Calculated properties

| crystal | system | method | remark | energy relative to AbC AcB stacking [meV per unit cell] | interlayer spacing between the facing atomic planes [Å] | electrostatic potential step (vacuum above minus below) [mV] |
|---|---|---|---|---|---|---|
| SnSSe-on-HfSe$_{2}$ bilayer, AbC CbA stacked, with the SnSSe layer ordered S-Sn-Se upward | sites labeled bottom to top, uppercase for anions and lowercase for cations, strained to the same lattice parameter | r2SCAN+rVV10 | not checked against measurements | 77.60 | 3.741 | 357.1 |
| an antiparallel bilayer of MgBr2 with its upper layer shifted 1/6 of the cell's long diagonal from AbC CbA stacking | sites lettered from the bottom, anions in capitals, AbC AcB is at 1/3 | r2SCAN+rVV10 | not checked against measurements | 32.29 | 3.639 | -0.7 |
| antiparallel bilayer of MgBr2 on HfSe2 with its upper layer shifted 1/6 of the cell's long diagonal from AbC CbA stacking | sites lettered from the bottom, anions upper-case, strained to a shared lattice, AbC AcB at 1/3 | r2SCAN+rVV10 | not checked against measurements | 38.43 | 3.598 | 93.6 |
| ZrSSe-on-PtSe$_{2}$ bilayer, AbC CbA stacked, with the ZrSSe layer ordered Se-Zr-S upward | sites labeled bottom to top, uppercase for anions and lowercase for cations, strained to the same lattice parameter | r2SCAN+rVV10 | not checked against measurements | 72.32 | 3.743 | -88.2 |